Calculated properties

KTl₃CrF₅ (R32, rhombohedral) was studied in r²SCAN+U, where its cell volume per atom equals 23.7 Å³/atom.
Within r2SCAN meta-GGA, YBiCl₆ (P6̄, hexagonal) is found to have a cell volume per atom of 25.2 Å³/atom.
TiNbO₂ (P4mm, tetragonal) was studied in r2SCAN meta-GGA, where its density equals 6.06 g/cm³, its atomisation energy per atom equals 6.66 eV atom⁻¹ and its electronic density of states at the Fermi level N(EF) equals 0.39 per eV per atom.
germanium diiodide (GeI₂) (R3̄m, rhombohedral) was studied in r²SCAN+D4, where its density equals 4.95 g/cm³ and its decomposition energy ΔEd (compound minus competing phases) equals -25 meV/atom.
Within r²SCAN+rVV10, K₃TaSe₅ (P2₁, monoclinic) (spin-paired calculation) is found to have a density of 4.63 g/cm³, an atomisation energy per atom of 3.86 eV atom⁻¹ and an electronic density of states at the Fermi level N(EF) of 0.495 per eV per atom.
CuTiF₄ (P2₁/c, monoclinic) was studied in r²SCAN+rVV10, where its density equals 4.19 g/cm³, its decomposition energy ΔEd (compound minus competing phases) equals 246 meV/atom and its atomisation energy per atom equals 4.89 eV atom⁻¹.
Ni₇O₈ (Cmmm, orthorhombic) was studied in r²SCAN+U, where its cell volume per atom equals 9.5 Å³/atom.
RbAg₂Cl₃ (Cmc2₁, orthorhombic) was studied in HSE06 hybrid DFT, where its magnetization M equals 0.00 μB per atom.
NaAl(CO₃)₂ (P3̄1c, trigonal) was studied in r2SCAN meta-GGA, where its compression modulus equals 80 GPa.
Within vdW-DF-cx, KBaBi (F4̄3m, cubic) is found to have a cell volume per atom of 47.3 Å³/atom.
Mg4H(BH4)7 (Cm) was studied in r2SCAN meta-GGA, where its magnetization M equals 0.00 μB per atom.
Within r2SCAN meta-GGA, Li₂FeGaO₄ (Pmn2₁, orthorhombic) is found to have a density of 3.91 g/cm³ and an atomisation energy per atom of 4.79 eV atom⁻¹.